Calculated properties

r2SCAN meta-GGA run on tetragonal InAl3P2As2 [P-4m2], uniaxial strain ∥ [110]: +2% finished: wavenumber of the lowest-lying optical phonon at the Brillouin zone centre (negative if imaginary) = 64.28 cm⁻¹, directionally averaged lattice thermal conductivity κL at room temperature = 21.39 W m⁻¹ K⁻¹, κph(300 K) perpendicular to the c axis = 25.78 W m⁻¹ K⁻¹, c-axis component of the lattice thermal conductivity tensor at room temperature = 12.61 W m⁻¹ K⁻¹, isotropic average of the lattice thermal conductivity tensor at room temperature in the absence of isotopic disorder = 21.42 W m⁻¹ K⁻¹
PBEsol+SOC run on trigonal yttrium zinc germanide YZn2Ge2 [P-3m1] finished: electronic DOS in a window of about ±0.2 eV centered on the Fermi energy = 0.396 states/eV per atom
PBEsol+DMFT run on orthorhombic CuSiO3 [Pmma], +1% (001) biaxial strain, out-of-plane dimension fixed (remark: not the ground state) finished: maximum PM-phase persistent d-shell moment = 0.858 Bohr magnetons, largest instantaneous d-shell magnetic moment = 0.938 Bohr magnetons
DFT (PBEsol) run on GaPO2Se2 [P1] finished: wavenumber of the lowest-lying optical phonon at the Brillouin zone centre (negative if imaginary) = 67.20 cm⁻¹, mean electronic dielectric constant ε∞ = 4.836, zero-frequency electronic refractive index (directional average) = 2.199
HISS run on rhombohedral lanthanum gallium iron oxide La2GaFeO6 [R-3] (remark: not the ground state) finished: atomic volume = 11.8 Å^3/atom
r2SCAN meta-GGA run on Sn3Ge2SiN8 [R3m], at 1.5 GPa (remark: without LO-TO splitting) finished: highest optical phonon frequency at Γ = 812 cm⁻¹
BEEF-vdW run on orthorhombic V-W-Rh-Pt compound VWRhPt [Pmmm] finished: electronic DOS in a window of about ±0.2 eV centered on the Fermi energy = 0.601 states/eV per atom, mean Fermi speed = 5.383 10⁵ m/s
DFT (PBEsol) run on rhombohedral strontium copper silicide Sr2CuSi [R3m] finished: resistivity ρ at 300 K = 52.1 μΩ·cm
DFT (PBEsol) run on orthorhombic Ba-Pt-Tl-Sn compound BaPtTlSn2 [Imm2] (remark: without LO-TO splitting) finished: highest optical phonon frequency at Γ = 175 cm⁻¹
SevenNet-l3i5 (machine-learned potential) run on rhombohedral titanium gallium nitride Ti2GaN [R3m] (remark: without LO-TO splitting) finished: highest optical phonon frequency at Γ = 488 cm⁻¹
vdW-DF2 run on tetragonal Mn-Co-Zn compound MnCoZn4 [P4/mmm] finished: electronic DOS in a window of about ±0.2 eV centered on the Fermi energy = 0.523 states/eV per atom, spin polarisation in the vicinity of the Fermi level = -18.98 %, maximum atom-resolved spin moment = 2.446 Bohr magnetons
r2SCAN+D3(BJ) run on orthorhombic SbO2At [Cmcm], +1% isotropic strain within the (001) plane finished: a = 3.866 angstrom, b lattice parameter = 21.34 angstrom, c-axis length = 3.974 angstrom, density = 7.372 g cm⁻³, mean NN distance = 2.304 angstrom, minimum first-shell distance around Sb = 1.958 angstrom
LAK run on tetragonal CaPbO2S [P4mm] finished: electronic DOS in a window of about ±0.2 eV centered on the Fermi energy = 0.173 states/eV per atom
PET-OMAD-S (machine-learned potential) run on trigonal ordered Sn0.5Ge1.5C [P3m1], +0.8% isotropic strain within the (0001) plane finished: strain energy per atom = 1.396 meV/atom, half-trace of the in-plane stress tensor (compression negative) = 1.656 GPa
r2SCAN+D3(BJ)-ATM run on GaAl7N4P4 [R3m] (remark: doubtful: it includes the strain energy of another functional's geometry) finished: E_f = -0.77 eV per atom
r2SCAN meta-GGA run on orthorhombic Hg6SeTe5 [Pmm2] finished: density = 7.711 g cm⁻³, mean NN distance = 2.791 angstrom, a = 4.604 angstrom, b lattice parameter = 13.83 angstrom, c-axis length = 6.494 angstrom, avg. NN distance at the Hg site (4 neighbors) = 2.819 angstrom